First-principles data

Compound & Symmetry & System & Method & Remark & Result \\
\hline
Ge$_2$Hf$_2$NiPt & P-4m2 & +2% biaxial strain in the (001) plane, other dimensions held & PET-MAD-S 1.6 (machine-learned potential) & - & strain energy per atom 13.65 meV/atom; direction-averaged in-plane stress σ$_{ip}$ (positive for tension) 5.848 GPa \\
Mn$_2$NiO$_3$ & P-3m1 & -2.4% uniaxial strain along [0001], other dimensions held & rigid-ion Morse (force field) & - & strain energy per atom 4.995 meV/atom; axial stress under uniaxial loading (tensile positive) -6.541 GPa \\
ordered InAs$_{0.6}$Sb$_{0.4}$ & I-4m2 & -1.6% biaxial strain in the (001) plane & MACE-MPA-0 (machine-learned potential) & - & strain energy per atom 2.562 meV/atom; direction-averaged in-plane stress σ$_{ip}$ (positive for tension) -0.800 GPa \\
Sb2Te3 & - & sheet, +1.5% biaxial strain in its plane & LDA & - & strain energy per atom 3.579 meV/atom; average in-plane stress σ$_{2D}$ (+ tensile, − compressive) 1.204 N/m \\
ordered Mg$_{0.25}$Zn$_{0.75}$O & R3m & +1% uniaxial strain along [1-100] & rigid-ion Morse (force field) & - & strain energy per atom 0.360 meV/atom; axial stress under uniaxial loading (tensile positive) 1.004 GPa \\
Al$_4$InN$_6$Sc & Cm & -1.5% biaxial strain in the (001) plane & CHGNet 0.3.0+D3(BJ) (machine-learned potential) & - & strain energy per atom 4.544 meV/atom; direction-averaged in-plane stress σ$_{ip}$ (positive for tension) -4.291 GPa \\
ordered In$_{0.75}$Ga$_{0.25}$Se & P3m1 & -1% uniaxial strain along [0001] & LDA & - & strain energy per atom 0.337 meV/atom; axial stress under uniaxial loading (tensile positive) -0.368 GPa \\
GeBi4Te7 & P-3m1 & -2.25% uniaxial strain along [1-100], other dimensions held & GFN1-xTB (tight binding) & - & strain energy per atom 5.123 meV/atom; axial stress under uniaxial loading (tensile positive) -2.726 GPa \\
paraelectric LiNbO3 & R-3c & -4.5% biaxial strain in the (0001) plane, other dimensions held & PBEsol & - & strain energy per atom 58.40 meV/atom; direction-averaged in-plane stress σ$_{ip}$ (positive for tension) -21.57 GPa \\
Ca$_2$O$_6$SnTe & C2/m & +1.5% biaxial strain in the (001) plane, other dimensions held & SevenNet-l3i5 (machine-learned potential) & - & strain energy per atom 5.379 meV/atom; direction-averaged in-plane stress σ$_{ip}$ (positive for tension) 4.062 GPa \\
MnMoN$_2$ & P-6m2 & +2% biaxial strain in the (11-20) plane, other dimensions held & PBEsol & doubtful & strain energy per atom 16.94 meV/atom \\
ordered W$_{0.5}$Mo$_{0.5}$S$_2$ & P-6m2 & -2% biaxial strain in the (0001) plane & GFN1-xTB (tight binding) & doubtful: it relaxed to a cell whose proportions differ from the given one's by over 8% & strain energy per atom 9.567 meV/atom; direction-averaged in-plane stress σ$_{ip}$ (positive for tension) -4.590 GPa \\